Computed values

Calculations on the (101) surface of CrRh2 (I4/mmm) (12.9 Å film) with DFT (PBEsol) yield an E_vac − EF of 4.63 eV.